Simulation summary

According to BLYP, SiO2 (silica) [Fddd] (+1% biaxial strain in the (001) plane, other dimensions held) has a m_e* of 0.66 m0. As measured, SiO2 (amorphous) has an electron mass of 0.5 m_e (film, tunnelling effective mass, thermally grown thin oxide, Fowler-Nordheim tunnelling).
According to vdW-DF2, AlNbO4 [P-4m2] (on the lattice of ScNbO4) (remark: doubtful) has a m_e* of 0.68 m0.
At the DFT-r2SCAN level, Cd2HgZnS4 [P3m1] (-0.8% biaxial strain in the (0001) plane) shows a m_e* of 0.13 m0.
At the DFT-PBE level, SnGeS2 [Pmn2_1] shows a m_e* of 0.36 m0.
At the DFT-r2SCAN level, AlBN2 [P3m1] (+3% biaxial strain in the (0001) plane, other dimensions held) (remark: doubtful) shows a m_e* of 0.92 m0.
According to DFT-PBEsol, Zn2GaAl3O8 [R-3m] has a m_e* of 0.32 m0.
At the mBJ level, WO3 (tungsten trioxide) [Cmcm] shows a m_e* of 0.49 m0. Measurements on WO3 (P21/c) find an electron mass of 0.9 m_e (298 K, approximate value).
At the LDA+U level, BaCaTiO4 [I4mm] (remark: doubtful) shows a m_e* of 0.63 m0.
At the DFT (LDA) level, Mg3PAs [Pmm2] shows a m_e* of 0.15 m0.
According to r²SCAN+D3(BJ), MgCdZnS3 [P3m1] (+2.4% biaxial strain in the (0001) plane) has a m_e* of 0.20 m0.
According to r²SCAN+D3(BJ)-ATM, ScGaGeSiO7 [P1] (-1% biaxial strain in the (001) plane) has a m_e* of 0.48 m0.
At the DFT-r2SCAN level, a two-dimensional crystal of WMoS3Se (-0.8% uniaxial strain in its plane, at right angles to a shortest lattice vector) shows a m_e* of 0.40 m0.